According to r2SCAN meta-GGA, Pt substituting for Cd in zinc-blende CdSe (F-43m) (1 in 16) (remark: doubtful) has a substitution energy of 3.12 eV.

At the DFT (PBEsol) level, a neutral vacancy on the O sublattice in Sn2Sr6O (P21/c) (36 atoms per supercell, pure elements as reference) (remark: doubtful) shows a ΔE_f of 6.09 eV.

At the r2SCAN-L level, CdScAl2 (I4/mmm) shows an electronic density of states near the Fermi level (within about 0.4 eV) of 0.538 states/eV per atom.

According to BEEF-vdW, RhTeS2(11-20) surface (R-3m) (10.6-Å-thick slab) has an electronic density of states near the Fermi level (within about 0.2 eV) of 0.428 states/eV per atom.